Relaxed structures from a DFT study of Mg on Si's site at the Si core of the Frank partial of vacancy type in SiC (P63mc)

They can include metastable forms and reference structures, such as a clean host or a free molecule. Learned potentials proposed many of the starting structures, and made any amorphous part.

The defect in the dipole's cell (C360MgSi359), relaxed in r2SCAN:
720
Lattice="15.9459 -19.0004 0.0069 16.0182 19.0004 0.1043 0 0 12.3107" pbc="T T T"
Si 19.471 -8.431 0.049
C 14.192 -6.488 0.05
C 21.253 -8.99 0.053
Si 24.792 -8.038 0.065
C 19.478 -6.546 0.072
Si 15.977 -5.929 0.068
Si 21.23 -5.857 0.069
C 16.023 -4.06 0.105
C 21.251 -4 0.092
C 10.704 -3.708 0.067
Si 17.787 -3.437 0.11
Si 12.543 -3.336 0.104
Si 21.311 -0.926 0.11
C 8.988 2.867 0.119
Si 21.255 3.972 0.147
C 10.689 5.609 0.117
Si 7.119 5.749 0.066
C 21.28 5.838 0.108
C 16.01 5.932 0.124
Si 12.458 6.378 0.119
Si 17.772 6.569 0.116
C 7.128 7.658 0.064
C 12.467 8.26 0.097
C 17.769 8.463 0.091
Si 10.659 8.685 0.087
Si 15.993 9.079 0.091
C 10.66 10.573 0.065
C 17.855 -1.565 0.15
C 12.683 -1.51 0.187
Si 10.975 -0.869 0.236
Si 16.12 -0.935 0.162
C 16.117 0.931 0.193
Si 19.528 1.546 0.216
Si 14.384 1.551 0.208
C 14.292 3.412 0.163
C 19.492 3.418 0.156
Si 10.733 3.748 0.154
Si 16.031 4.057 0.153
C 11.039 0.92 0.295
C 21.255 0.906 0.289
Si 9.219 1.026 0.399
Si 6.356 0.231 1.223
C 4.495 -0.356 1.344
C 25.426 0.474 1.341
C 7.996 -3.318 1.406
C 2.63 -2.901 1.443
Si 4.459 -2.305 1.417
Si 0.801 0.329 1.424
C 16.793 -16.749 1.468
C 18.623 -14.197 1.519
C 13.25 -14.023 1.5
Si 15.043 -13.478 1.512
Si 20.41 -13.515 1.547
C 15.048 -11.563 1.542
C 9.732 -11.104 1.518
Si 13.288 -10.822 1.536
C 7.944 -8.391 1.501
Si 11.512 -8.149 1.538
C 6.164 -5.677 1.476
Si 7.969 -5.226 1.462
C 30.91 -0.299 1.536
Si 27.257 0.559 1.475
C 6.351 2.287 1.479
Si 2.671 2.881 1.468
C 20.404 -11.585 1.574
Si 18.609 -10.993 1.561
C 18.598 -9.095 1.581
C 13.265 -8.93 1.554
C 23.923 -8.742 1.6
Si 16.828 -8.455 1.577
Si 22.119 -8.294 1.595
C 16.841 -6.567 1.604
C 22.12 -6.415 1.61
C 11.516 -6.266 1.556
Si 18.606 -5.934 1.614
Si 13.335 -5.832 1.591
Si 23.859 -5.679 1.599
C 18.641 -4.064 1.642
C 13.392 -3.983 1.638
C 23.855 -3.801 1.596
Si 15.175 -3.417 1.65
Si 20.394 -3.401 1.643
Si 25.572 -3.155 1.588
Si 9.814 -3.011 1.609
C 29.116 -2.921 1.565
Mg 23.918 -0.934 1.558
C 27.416 2.549 1.566
Si 29.217 3.047 1.576
Si 8.038 3.31 1.632
Si 23.887 3.776 1.578
C 8.031 5.222 1.618
C 23.938 5.629 1.59
Si 25.757 5.996 1.601
Si 9.777 6.1 1.647
Si 20.419 6.499 1.643
C 9.796 7.987 1.628
Si 7.98 8.376 1.605
C 15.122 8.426 1.634
C 20.419 8.385 1.621
Si 23.995 8.717 1.608
Si 13.33 8.945 1.631
Si 18.658 9.074 1.625
C 13.318 10.849 1.608
C 18.642 10.974 1.606
Si 11.511 11.3 1.602
Si 22.203 11.412 1.602
Si 16.86 11.634 1.603
C 11.491 13.231 1.589
C 16.843 13.557 1.582
Si 13.225 14.101 1.58
Si 18.641 14.174 1.575
Si 14.986 16.764 1.553
C 15.266 -1.553 1.698
C 20.475 -1.545 1.684
Si 13.541 -0.914 1.724
Si 18.72 -0.94 1.693
Si 16.954 1.561 1.732
C 11.678 3.324 1.705
C 22.103 3.333 1.689
C 16.894 3.439 1.696
Si 13.409 3.992 1.697
Si 18.642 4.052 1.69
C 13.371 5.845 1.663
C 18.642 5.929 1.658
Si 15.126 6.538 1.658
C 9.945 -1.178 1.803
C 13.562 0.928 1.757
C 18.689 0.926 1.75
Si 11.824 1.508 1.808
Si 22.167 1.479 1.861
C 8.76 -0.067 2.047
C 7.28 -0.559 2.612
Si 24.586 1.231 2.821
Si 7.179 -2.511 2.9
Si 3.571 0.307 2.916
C 14.06 -16.683 3.006
Si 15.886 -16.092 3.014
C 15.922 -14.168 3.047
Si 12.388 -13.296 3.043
Si 8.846 -7.852 3.04
C 8.83 -5.952 3.018
Si 5.313 -4.949 3.007
C 5.345 -3.004 2.967
C 1.726 -0.322 2.953
C 28.102 -0.254 3.046
C 3.592 2.239 2.999
Si 5.408 2.91 3.026
Si 17.719 -13.552 3.062
C 17.72 -11.634 3.093
C 12.386 -11.384 3.07
Si 15.945 -10.966 3.087
Si 21.265 -10.881 3.12
Si 10.637 -10.572 3.06
C 15.935 -9.072 3.109
C 21.253 -8.99 3.127
C 10.599 -8.68 3.07
Si 14.177 -8.366 3.101
Si 19.47 -8.432 3.126
Si 24.792 -8.037 3.138
C 14.192 -6.488 3.128
C 19.477 -6.547 3.149
C 24.79 -6.157 3.133
Si 15.977 -5.929 3.146
Si 10.658 -5.572 3.095
Si 26.51 -5.29 3.142
C 10.704 -3.708 3.145
C 26.487 -3.274 3.136
Si 28.189 -2.29 3.099
Si 29.985 0.367 3.077
C 24.711 3.066 3.093
Si 26.563 3.322 3.108
C 5.386 4.874 3.079
C 26.607 5.244 3.137
Si 7.119 5.749 3.144
Si 23.079 6.318 3.138
C 7.128 7.658 3.142
C 23.079 8.196 3.145
C 10.659 10.574 3.143
C 21.304 10.843 3.143
C 15.974 10.984 3.146
Si 14.177 11.557 3.142
Si 19.54 11.584 3.141
C 14.148 13.501 3.121
C 19.529 13.505 3.119
Si 15.933 14.191 3.117
C 15.908 16.12 3.095
Si 17.734 16.753 3.084
Si 21.228 -5.86 3.157
C 16.024 -4.06 3.182
C 21.248 -4.006 3.175
Si 17.787 -3.437 3.188
Si 12.543 -3.336 3.181
Si 22.972 -3.285 3.186
C 17.857 -1.565 3.229
Si 16.121 -0.935 3.238
C 8.988 2.867 3.197
C 14.292 3.412 3.24
C 19.493 3.419 3.233
Si 10.733 3.748 3.232
Si 21.255 3.974 3.222
Si 16.032 4.057 3.231
C 10.689 5.609 3.194
C 21.28 5.839 3.182
C 16.01 5.932 3.201
Si 12.458 6.378 3.197
Si 17.773 6.569 3.193
C 12.467 8.26 3.174
C 17.769 8.463 3.168
Si 10.658 8.685 3.165
Si 21.324 8.95 3.155
Si 15.993 9.079 3.168
C 12.683 -1.51 3.264
C 23.03 -1.48 3.304
Si 10.975 -0.869 3.313
Si 21.317 -0.929 3.268
C 16.118 0.931 3.271
Si 19.539 1.548 3.297
Si 14.385 1.551 3.285
C 11.038 0.92 3.372
C 21.277 0.912 3.379
Si 9.219 1.026 3.476
Si 6.356 0.231 4.3
C 4.495 -0.357 4.422
C 25.276 0.435 4.442
C 16.792 -16.75 4.547
Si 7.968 -5.226 4.539
C 7.995 -3.318 4.484
C 2.63 -2.901 4.521
Si 4.459 -2.306 4.495
Si 0.8 0.327 4.503
Si 2.671 2.88 4.547
C 18.623 -14.198 4.597
C 13.238 -14.037 4.578
Si 15.036 -13.486 4.59
Si 20.41 -13.516 4.625
C 15.044 -11.569 4.62
C 9.732 -11.103 4.596
Si 18.609 -10.994 4.639
Si 13.287 -10.822 4.614
C 13.265 -8.931 4.632
C 7.944 -8.391 4.578
Si 11.512 -8.149 4.616
C 11.516 -6.266 4.634
C 6.163 -5.677 4.553
C 29.114 -2.924 4.642
C 30.909 -0.301 4.617
Si 27.201 0.526 4.562
C 6.351 2.287 4.557
C 27.375 2.516 4.641
Si 14.982 16.762 4.632
C 20.404 -11.585 4.651
C 18.598 -9.095 4.659
C 23.925 -8.744 4.677
Si 16.828 -8.456 4.655
Si 22.115 -8.305 4.675
C 16.84 -6.568 4.682
C 22.116 -6.439 4.69
Si 18.604 -5.936 4.692
Si 13.335 -5.832 4.669
Si 23.861 -5.716 4.691
C 18.636 -4.066 4.721
C 13.391 -3.983 4.716
C 23.851 -3.91 4.69
Si 15.175 -3.417 4.727
Si 20.383 -3.401 4.724
Si 9.813 -3.011 4.687
Si 25.474 -2.962 4.698
Si 24.179 -1.101 4.653
Si 29.196 3.027 4.653
Si 8.038 3.31 4.71
Si 23.885 3.783 4.654
C 8.031 5.221 4.695
C 23.938 5.634 4.664
C 13.372 5.844 4.74
C 18.642 5.929 4.735
Si 25.757 5.998 4.679
Si 9.778 6.099 4.724
Si 15.127 6.538 4.736
Si 20.419 6.5 4.719
C 9.798 7.985 4.706
Si 7.982 8.376 4.683
C 15.123 8.426 4.712
C 20.419 8.385 4.698
Si 23.995 8.718 4.685
Si 13.33 8.944 4.709
Si 18.658 9.074 4.702
C 13.318 10.848 4.685
C 18.642 10.974 4.683
Si 11.51 11.3 4.68
Si 22.202 11.412 4.679
Si 16.86 11.634 4.681
C 11.496 13.23 4.666
C 16.842 13.557 4.66
Si 13.224 14.1 4.657
Si 18.641 14.173 4.653
C 15.265 -1.553 4.775
C 20.434 -1.544 4.789
Si 13.541 -0.914 4.801
Si 18.699 -0.937 4.783
C 13.562 0.928 4.834
C 18.688 0.929 4.828
Si 16.953 1.563 4.809
C 11.678 3.324 4.783
C 22.098 3.349 4.768
C 16.894 3.44 4.773
Si 13.409 3.992 4.774
Si 18.643 4.052 4.768
C 9.944 -1.178 4.88
Si 11.824 1.508 4.885
Si 22.168 1.501 4.957
C 8.76 -0.067 5.124
C 7.28 -0.559 5.69
Si 24.484 1.266 5.913
C 5.345 -3.004 6.044
Si 7.179 -2.511 5.978
C 1.726 -0.324 6.031
Si 3.571 0.306 5.994
C 14.048 -16.691 6.083
Si 15.88 -16.096 6.091
C 15.918 -14.172 6.124
Si 17.716 -13.554 6.14
Si 12.385 -13.299 6.121
C 12.385 -11.385 6.148
Si 10.638 -10.572 6.138
C 10.599 -8.68 6.148
Si 8.846 -7.853 6.118
C 8.829 -5.952 6.096
Si 5.313 -4.949 6.084
C 28.071 -0.272 6.122
C 3.591 2.239 6.077
Si 5.407 2.909 6.104
C 17.719 -11.636 6.171
Si 15.943 -10.969 6.165
Si 21.265 -10.884 6.199
C 15.934 -9.074 6.186
C 21.252 -8.996 6.207
Si 14.176 -8.366 6.179
Si 19.471 -8.433 6.204
Si 24.8 -8.044 6.22
C 14.191 -6.489 6.205
C 19.478 -6.546 6.227
C 24.804 -6.178 6.219
Si 15.976 -5.93 6.224
Si 21.232 -5.864 6.231
Si 10.657 -5.573 6.172
Si 26.518 -5.261 6.218
C 10.704 -3.708 6.222
Si 22.987 -3.315 6.222
C 26.499 -3.336 6.208
Si 28.163 -2.326 6.18
C 23.141 -1.423 6.226
Si 29.97 0.358 6.152
C 24.704 3.085 6.174
Si 26.548 3.32 6.19
C 5.386 4.873 6.157
C 26.606 5.243 6.213
Si 7.119 5.748 6.221
Si 23.078 6.32 6.216
C 7.128 7.656 6.219
C 23.079 8.197 6.223
C 17.77 8.463 6.246
Si 10.662 8.682 6.242
Si 21.324 8.95 6.233
Si 15.994 9.079 6.246
C 10.666 10.565 6.22
C 21.304 10.843 6.221
C 15.975 10.983 6.224
Si 14.177 11.556 6.22
Si 19.54 11.584 6.218
C 14.147 13.499 6.199
C 19.528 13.505 6.196
Si 15.932 14.19 6.195
C 15.907 16.119 6.173
Si 17.732 16.752 6.161
C 16.021 -4.06 6.261
C 21.248 -4 6.251
Si 17.783 -3.437 6.267
Si 12.542 -3.336 6.259
C 17.844 -1.565 6.313
C 12.681 -1.51 6.341
Si 16.113 -0.934 6.32
Si 21.34 -0.92 6.313
C 16.117 0.932 6.348
C 8.988 2.867 6.274
C 14.292 3.412 6.318
C 19.494 3.419 6.311
Si 10.733 3.748 6.309
Si 21.253 3.981 6.302
Si 16.032 4.057 6.308
C 10.69 5.608 6.271
C 21.279 5.844 6.261
C 16.011 5.932 6.279
Si 12.459 6.376 6.275
Si 17.773 6.569 6.271
C 12.47 8.256 6.252
Si 10.973 -0.868 6.39
C 11.038 0.92 6.449
Si 19.536 1.547 6.376
Si 14.383 1.552 6.363
C 21.271 0.912 6.458
Si 9.219 1.026 6.553
Si 6.357 0.23 7.378
C 4.496 -0.357 7.499
C 25.26 0.454 7.506
C 16.789 -16.752 7.624
C 6.163 -5.677 7.631
Si 7.968 -5.226 7.617
C 7.995 -3.318 7.561
C 2.63 -2.902 7.598
Si 4.459 -2.306 7.572
Si 0.796 0.325 7.579
Si 27.187 0.529 7.636
C 6.351 2.287 7.635
Si 2.669 2.879 7.624
C 18.621 -14.199 7.675
C 13.237 -14.039 7.655
Si 15.034 -13.488 7.668
Si 20.409 -13.517 7.703
C 15.043 -11.57 7.698
C 20.403 -11.587 7.729
C 9.732 -11.103 7.673
Si 18.608 -10.995 7.717
Si 13.286 -10.823 7.691
C 18.597 -9.096 7.736
C 13.264 -8.931 7.71
Si 16.828 -8.456 7.732
C 7.944 -8.391 7.656
Si 11.512 -8.149 7.694
C 11.515 -6.267 7.712
Si 13.334 -5.833 7.747
Si 25.494 -2.972 7.748
C 29.115 -2.932 7.721
Si 24.216 -1.104 7.699
C 30.901 -0.305 7.692
C 27.371 2.517 7.719
Si 29.192 3.025 7.73
Si 23.882 3.791 7.735
C 23.936 5.639 7.744
C 11.499 13.216 7.745
C 16.842 13.556 7.737
Si 13.219 14.093 7.736
Si 18.64 14.173 7.731
Si 14.977 16.758 7.709
C 23.925 -8.749 7.756
Si 22.117 -8.306 7.751
C 16.84 -6.568 7.759
C 22.117 -6.439 7.766
Si 18.605 -5.936 7.769
Si 23.865 -5.715 7.756
C 18.637 -4.065 7.798
C 13.389 -3.984 7.793
C 23.847 -3.899 7.753
Si 15.172 -3.418 7.805
Si 20.387 -3.404 7.798
Si 9.813 -3.011 7.765
C 20.468 -1.546 7.839
Si 18.712 -0.939 7.849
Si 8.038 3.31 7.787
C 22.096 3.352 7.846
Si 18.643 4.052 7.846
C 8.031 5.221 7.773
C 13.372 5.844 7.818
C 18.643 5.929 7.814
Si 25.757 5.998 7.757
Si 9.778 6.099 7.802
Si 15.127 6.537 7.814
Si 20.419 6.501 7.799
C 9.799 7.984 7.784
Si 7.983 8.374 7.761
C 15.125 8.424 7.79
C 20.42 8.386 7.777
Si 23.995 8.717 7.764
Si 13.332 8.943 7.786
Si 18.658 9.074 7.78
C 13.321 10.844 7.763
C 18.642 10.974 7.761
Si 11.513 11.3 7.757
Si 22.202 11.411 7.757
Si 16.86 11.633 7.759
C 15.256 -1.554 7.853
Si 13.536 -0.914 7.879
C 13.56 0.929 7.911
C 18.688 0.926 7.905
Si 16.952 1.562 7.886
C 11.677 3.324 7.861
C 16.895 3.439 7.851
Si 13.409 3.991 7.852
C 9.944 -1.178 7.959
Si 11.823 1.509 7.963
Si 22.165 1.504 8.037
C 8.76 -0.067 8.202
C 7.28 -0.559 8.767
Si 24.482 1.268 8.995
C 5.345 -3.004 9.122
Si 7.179 -2.511 9.055
C 1.726 -0.324 9.107
Si 3.571 0.306 9.07
C 14.048 -16.692 9.159
Si 15.879 -16.096 9.168
C 15.918 -14.172 9.202
Si 17.716 -13.555 9.217
Si 12.385 -13.299 9.2
C 17.719 -11.636 9.249
C 12.385 -11.386 9.226
Si 15.943 -10.969 9.242
Si 10.637 -10.573 9.216
C 10.599 -8.68 9.226
Si 8.846 -7.853 9.195
C 8.829 -5.952 9.174
Si 5.313 -4.949 9.162
C 23.142 -1.422 9.229
C 28.07 -0.272 9.194
Si 29.97 0.357 9.227
C 3.592 2.238 9.153
Si 5.408 2.909 9.182
C 5.386 4.873 9.235
C 15.908 16.118 9.25
Si 17.733 16.752 9.238
Si 21.265 -10.884 9.277
C 15.934 -9.074 9.264
C 21.252 -8.996 9.285
Si 14.176 -8.366 9.256
Si 19.472 -8.433 9.281
Si 24.799 -8.043 9.294
C 14.191 -6.489 9.283
C 19.478 -6.546 9.304
C 24.804 -6.176 9.292
Si 15.976 -5.93 9.301
Si 21.232 -5.863 9.306
Si 10.657 -5.573 9.25
Si 26.517 -5.26 9.284
C 16.02 -4.061 9.337
C 21.248 -3.999 9.327
C 10.704 -3.708 9.3
Si 17.782 -3.437 9.342
Si 12.542 -3.336 9.337
Si 22.988 -3.313 9.284
C 26.498 -3.335 9.282
Si 28.163 -2.325 9.253
C 24.704 3.086 9.252
Si 26.548 3.319 9.269
C 26.606 5.243 9.292
C 10.69 5.608 9.35
Si 7.119 5.748 9.299
C 21.279 5.843 9.341
Si 23.079 6.319 9.297
Si 17.773 6.569 9.349
C 7.128 7.656 9.298
C 23.079 8.196 9.302
C 12.47 8.256 9.33
C 17.769 8.463 9.324
Si 10.662 8.682 9.32
Si 21.324 8.95 9.312
Si 15.994 9.079 9.324
C 10.666 10.565 9.299
C 21.304 10.843 9.299
C 15.975 10.983 9.302
Si 14.177 11.556 9.297
Si 19.54 11.584 9.296
C 14.148 13.498 9.279
C 19.528 13.505 9.274
Si 15.932 14.19 9.273
C 17.841 -1.566 9.374
C 12.681 -1.51 9.421
Si 16.111 -0.934 9.39
Si 21.34 -0.922 9.38
C 16.114 0.931 9.424
Si 14.382 1.552 9.44
C 8.988 2.867 9.352
C 14.291 3.413 9.396
C 19.494 3.418 9.39
Si 10.733 3.748 9.387
Si 21.254 3.979 9.382
Si 16.031 4.057 9.386
C 16.011 5.932 9.357
Si 12.459 6.377 9.352
Si 10.973 -0.868 9.469
C 11.038 0.92 9.528
C 21.268 0.908 9.534
Si 19.534 1.545 9.455
Si 9.219 1.026 9.632
Si 6.356 0.231 10.456
C 7.995 -3.318 10.639
Si 4.459 -2.306 10.65
C 4.495 -0.357 10.576
C 25.266 0.441 10.57
C 16.792 -16.75 10.7
C 13.238 -14.038 10.733
Si 15.036 -13.487 10.746
C 7.944 -8.391 10.734
C 6.163 -5.677 10.709
Si 7.968 -5.226 10.695
C 2.63 -2.902 10.676
Si 24.175 -1.096 10.748
Si 0.801 0.327 10.654
Si 27.194 0.526 10.71
C 6.351 2.287 10.712
Si 2.671 2.88 10.7
C 18.623 -14.198 10.752
Si 20.41 -13.516 10.78
C 15.044 -11.569 10.775
C 20.404 -11.585 10.807
C 9.732 -11.104 10.751
Si 18.609 -10.994 10.794
Si 13.287 -10.823 10.769
C 18.598 -9.095 10.814
C 13.265 -8.931 10.787
C 23.924 -8.743 10.835
Si 16.828 -8.456 10.809
Si 22.115 -8.303 10.827
Si 11.512 -8.149 10.771
C 16.839 -6.568 10.836
C 22.116 -6.437 10.842
C 11.516 -6.266 10.789
Si 18.604 -5.936 10.846
Si 13.335 -5.832 10.824
Si 23.861 -5.713 10.822
C 23.852 -3.905 10.818
Si 9.813 -3.011 10.843
Si 25.474 -2.957 10.798
C 29.115 -2.925 10.799
C 30.911 -0.302 10.765
C 27.374 2.515 10.797
Si 29.195 3.026 10.809
Si 23.886 3.779 10.818
C 23.938 5.632 10.825
Si 25.757 5.996 10.835
Si 7.982 8.376 10.839
Si 23.995 8.717 10.842
C 13.318 10.848 10.841
C 18.642 10.974 10.839
Si 11.51 11.3 10.834
Si 22.202 11.412 10.835
Si 16.86 11.634 10.837
C 11.496 13.23 10.823
C 16.842 13.557 10.815
Si 13.224 14.1 10.814
Si 18.641 14.173 10.808
Si 14.982 16.761 10.785
C 18.635 -4.067 10.874
C 13.391 -3.983 10.871
Si 15.175 -3.417 10.883
Si 20.381 -3.401 10.872
C 15.265 -1.553 10.931
C 20.425 -1.546 10.89
Si 18.692 -0.937 10.914
Si 8.038 3.31 10.865
C 11.678 3.324 10.939
C 22.1 3.343 10.924
C 16.893 3.44 10.928
Si 13.409 3.992 10.93
Si 18.642 4.052 10.924
C 8.031 5.221 10.851
C 13.372 5.844 10.897
C 18.642 5.929 10.891
Si 9.778 6.1 10.88
Si 15.126 6.538 10.891
Si 20.419 6.5 10.878
C 9.798 7.985 10.861
C 15.123 8.426 10.868
C 20.419 8.385 10.855
Si 13.33 8.944 10.864
Si 18.658 9.074 10.858
C 9.944 -1.178 11.037
Si 13.541 -0.914 10.957
C 13.562 0.928 10.99
C 18.679 0.928 10.979
Si 11.824 1.509 11.041
Si 16.948 1.563 10.963
Si 22.173 1.492 11.113
C 8.76 -0.067 11.28
C 7.28 -0.559 11.845
Si 7.179 -2.511 12.133
C 23.023 -1.459 12.146
Si 3.572 0.307 12.149
Si 24.54 1.226 12.096
C 14.059 -16.684 12.236
Si 15.886 -16.092 12.244
Si 5.313 -4.949 12.24
C 5.345 -3.004 12.2
C 1.726 -0.322 12.185
C 3.592 2.239 12.231
C 15.922 -14.168 12.279
Si 17.719 -13.552 12.294
Si 12.387 -13.297 12.277
C 17.72 -11.634 12.326
C 12.385 -11.384 12.303
Si 15.945 -10.966 12.319
Si 10.637 -10.573 12.293
C 15.935 -9.072 12.341
C 10.599 -8.68 12.304
Si 14.177 -8.366 12.333
Si 8.846 -7.852 12.273
C 8.83 -5.952 12.252
Si 10.658 -5.572 12.328
Si 22.975 -3.272 12.32
C 26.488 -3.275 12.349
Si 28.19 -2.29 12.331
C 28.107 -0.259 12.265
Si 29.987 0.365 12.3
Si 5.408 2.91 12.259
C 24.712 3.068 12.336
C 5.386 4.874 12.312
C 15.909 16.12 12.328
Si 17.734 16.753 12.316
Si 21.265 -10.88 12.355
C 24.79 -6.157 12.376
Si 26.51 -5.29 12.359
Si 26.559 3.318 12.352
C 26.607 5.243 12.369
Si 23.079 6.316 12.374
C 23.079 8.195 12.38
Si 21.324 8.95 12.389
C 21.304 10.842 12.376
C 15.974 10.984 12.38
Si 14.177 11.557 12.375
Si 19.54 11.584 12.374
C 14.148 13.501 12.356
C 19.529 13.505 12.352
Si 15.933 14.191 12.351
